RPBE on rescaled r2SCAN geometries run on TiSi2 [Fddd, #70], self-supporting film (orientation (001), thickness 2.98 nm), cell axes a, b, c in order of increasing length, atomic layers: 14, temperature: 300 K, transport direction: [1-10] (remark: not checked against measurements) finished: ballistic Landauer conductance per unit width at μ − E_F = -0.2 eV = 21.0 G₀/nm, ballistic Landauer conductance per unit width at μ − E_F = -0.1 eV = 19.7 G₀/nm, ballistic Landauer conductance per unit width at μ − E_F = +0.1 eV = 18.7 G₀/nm, ballistic Landauer conductance per unit width at μ − E_F = +0.2 eV = 19.5 G₀/nm
r2SCAN-D4//ωB97X-D3(BJ) run on O2CH⁻ + Mn DEA channel of gaseous Mn(O2CH) (remark: not checked against measurements) finished: reaction threshold energy from thermochemistry at 0 K = 0.83 eV
r²SCAN run on Si [Fd-3m], in tension along [221], other stresses relaxed finished: deformation energy ΔE at 15% strain in tension = 206.0 meV atom⁻¹, deformation energy ΔE at 17.5% strain in tension = 266.6 meV atom⁻¹, deformation energy ΔE at 20% strain in tension = 330.0 meV atom⁻¹, deformation energy ΔE at 22.5% strain in tension = 394.2 meV atom⁻¹, deformation energy ΔE at 25% strain in tension = 457.9 meV atom⁻¹, deformation energy ΔE at 27.5% strain in tension = 513.2 meV atom⁻¹
r2SCAN on HSE06 geometries run on α-quartz SiO2, Cu_i, charge +2, spin 1/2, about C1 symmetry, nucleus: Si with 4 O at 1.57 to 1.69 Å, 2.76 Å from the atom with the most spin, the lower in isotropic coupling's size of 2 such (remark: the isotropic part lacks core polarization) finished: isotropic HFCC of ²⁹Si = 4.89 MHz, axial component b of the ²⁹Si hyperfine tensor (A∥ = a + 2b) = -0.46 MHz
optB88-vdW//r2SCAN+rVV10 run on pristine Ru(0001), tricarbonyl(2,3-dimethylbutadiene)ruthenium adsorbed on a full inhibitor layer of butanal (bound by butanal → C4H7O* + ½ H2; 3.8 per nm²), A = 1.57 nm² per cell (remark: not checked against measurements) finished: energy of molecular adsorption, with negative values meaning bound = -0.75 eV
ωB97M-V/SMD//B3LYP-D4 run on reaction of HF2⁻(aq) with the low-k SiOCH model cluster Si(OH)F2-CH3 that cleaves the Si–C bond, 3 additional explicit water molecules, 1 M etchant, associative mechanism (remark: this method missed its lab check; the change with temperature is unreliable; B3LYP-D4 and ωB97M-V disagree, so the saddle may be misplaced) finished: effective activation Gibbs energy at 80 °C (maximum rise above the lowest preceding minimum, reactants included) = 132.8 kJ mol⁻¹, log₁₀(k_TST/s⁻¹) per bond (80 °C, [etchant] = 1 M) = -6.8
LDA + Kubo-Greenwood on PBEsol geometries run on FeSi2 (amorphous), melt-quenched, begun with parallel moments, atoms at rest, two spin channels in parallel (remark: the same calculation in PBEsol missed its lab check on glasses; spin mixing could raise it; the true value may be far higher, owing to localization; it may even be an insulator; such Si-rich glasses come out far too low; functionals differ widely on it; a learned potential made the glass) finished: residual resistivity ρ_0 = 744 μΩ-cm
optB88-vdW//r2SCAN+rVV10 run on pristine Pt(111), tricarbonyl(trimethylenemethane)ruthenium adsorbed on a full inhibitor layer of acetylacetone (enol) (bound by Hacac → C5H7O2* + ½ H2; 2.4 per nm²), less one molecule per cell,, A = 1.67 nm² per cell (remark: not checked against measurements) finished: energy of molecular adsorption, with negative values meaning bound = -2.08 eV
LAK on r2SCAN geometries run on a-InGaZnO (In:Ga:Zn = 1:4:1), O atom (neighbours Ga at 1.86 Å (which has 5 O), Ga at 1.96 Å (5 O), Zn at 2.00 Å (5 O); 2.21 Å from the defect) at an O vacancy holding one H (charge 0; as H on metal; the missing O was bonded to 2 Ga; nearest metals Ga at 1.8 Å, Ga at 2.5 Å, Zn at 2.7 Å, Ga at 2.8 Å and Zn at 3.0 Å) (remark: a learned potential made the glass; this form is never the stable one in HSE06) finished: site-projected s spin magnetisation (PAW sphere) = 0.009 electrons, p-electron spin moment of the atom within its PAW sphere = 0.124 electrons
rev-vdW-DF2//r2SCAN+rVV10 run on 5-fold site of α-AlF3(01-12), reaction Al(CH3)2* + F* + Al(CH3)3(g) → Al(CH3)3* + AlF(CH3)2(g) at a top Al atom (originally bonded to 5 F), surface area of 1.92 nm² per cell (remark: not checked against measurements; a state may be metastable; includes a rearrangement of the surface) finished: reaction energy ΔE for taking up the ligand = 0.69 eV
r²SCAN run on a-InGaZnO (In:Ga:Zn = 4:2:3), Zn atom (bonded to 4 O at 1.88 to 2.03 Å), quenched, defect-free, sample ID 2 (remark: such values missed their lab check; a learned potential made the glass) finished: electric quadrupole interaction constant C_Q(⁶⁷Zn) = 20.8 MHz, asymmetry parameter of the nuclear quadrupole interaction = 0.54
harmonic transition-state theory on r2SCAN+rVV10//rev-vdW-DF2 run on loss of one H atom from adsorbed CH2 to the Al/Ir-terminated IrAl(110) surface, leaving CH* and H* (remark: the same calculation in rev-vdW-DF2 missed its lab check on barriers) finished: 200 °C forward rate constant, log10(k/s⁻¹) = 7.5, 300 °C forward rate constant, log10(k/s⁻¹) = 8.5, 400 °C forward rate constant, log10(k/s⁻¹) = 9.2, common logarithm of the rate constant of the back reaction in s⁻¹ per site, at 300 °C and unit coverages = 4.7
ωB97M-V//ωB97X-D3(BJ) run on the gas-phase ion-pair formation e⁻ + Cu(OiPr) → Cu⁻ + OiPr⁺ (rearranged) + e⁻ (remark: not checked against measurements) finished: reaction threshold energy from thermochemistry at 0 K = 7.10 eV
rev-vdW-DF2 run on cyclo[C(CH2CH3)CH2CH2CH2CH]* + * → cyclo[C(CH2CH3)CH2CH2CHCH]* + H* over Ni(111) finished: breaking C-H bond distance at the TS = 1.48 Å, abs(ν_imag) at the TS, rigid slab = 867 cm⁻¹, net Bader charge of the adsorbate at the transition state = -0.25 e, E_ZPE(TS) − E_ZPE(IS) = -0.13 eV
optB88-vdW//rev-vdW-DF2 run on cyclo[CH2CH2CHCHCH](ad) → HCp(ad) + H(ad) on NbSi2(10-12) (Si-terminated) (remark: not checked against measurements) finished: energy of reaction with all species adsorbed separately = 0.08 eV
HSE06 on r2SCAN geometries run on a-InGaZnO (In:Ga:Zn = 1:2:1), Ga atom (bonded to 4 O at 1.81 to 1.89 Å) (the 3rd highest in coupling of 3 such), quenched, defect-free, sample ID 4 (remark: such values missed their lab check; a learned potential made the glass) finished: C_Q(⁷¹Ga) = -14.9 MHz